{"formula": "Au2CuSi", "sg": "P4/mmm, No. 123", "xc": "AM05", "electronic density of states near the Fermi level (within about 0.2 eV) [states/eV per atom]": 0.295, "Fermi-surface average of v_F [10⁵ m/s]": 9.262}
{"formula": "TaHfSi2P2", "sg": "P4mm, No. 99", "case": "on the lattice of TaNbSi2P2", "xc": "AM05", "electronic density of states near the Fermi level (within about 0.2 eV) [states/eV per atom]": 0.200}
{"formula": "CuAl7", "sg": "Cmmm, No. 65", "xc": "HISS", "electronic density of states near the Fermi level (within about 0.2 eV) [states/eV per atom]": 0.273}
{"formula": "KNaCdSn", "sg": "F-43m, No. 216", "xc": "AM05", "electronic density of states near the Fermi level (within about 0.2 eV) [states/eV per atom]": 0.143}
{"formula": "B2 CoFe", "sg": "Pm-3m", "case": "-2.4% biaxial strain in the (110) plane", "experiment": "unstrained CoFe (Pm-3m): ordered moment = 2.9 μB (for Fe, ordered alloy, neutron diffraction and magnetometer)", "xc": "r²SCAN", "electronic density of states near the Fermi level (within about 0.2 eV) [states/eV per atom]": 0.377, "Fermi-surface average of v_F [10⁵ m/s]": 6.182, "spin polarization near the Fermi level [%]": -32.00, "largest local spin magnetic moment μ_spin [μB]": 3.062, "strain-induced change in total energy [meV per atom]": 18.75, "mean in-plane stress σ_∥ (positive = tensile) [GPa]": -11.71}
{"formula": "Ta4TiN5", "sg": "P-6m2, No. 187", "xc": "r²SCAN", "electronic density of states near the Fermi level (within about 0.2 eV) [states/eV per atom]": 0.284}
{"formula": "WMoRu", "sg": "P4/nmm", "case": "on the lattice of NbMoRu", "xc": "r²SCAN", "electronic density of states near the Fermi level (within about 0.2 eV) [states/eV per atom]": 0.673, "orientationally averaged unscreened plasma frequency [eV]": 4.032, "ab-plane unscreened plasma frequency [eV]": 4.583, "Drude ħω_p (c-axis component) [eV]": 2.600, "ρ_0λ averaged over transport directions [10⁻¹⁶ Ω m²]": 12.70, "basal-plane ρλ [10⁻¹⁶ Ω m²]": 9.648}
{"formula": "ZrV3N4", "sg": "I4/mmm, No. 139", "xc": "HSE", "electronic density of states near the Fermi level (within about 0.2 eV) [states/eV per atom]": 0.608}